Compound & Space group & System & Theory & Mean density of states in a window of roughly ±0.4 eV centred on E$_F$ [states/eV per atom] \\
\hline
tetragonal Ti$_5$Se$_4$ & I4/m & Y-on-Ti substitution (12-fold site), 1 in 15 & LDA & 0.853 \\
rhombohedral Ba$_3$CaAu & R-3m & La-on-Ca substitution, 1 in 7 & HSE06 & 1.093 \\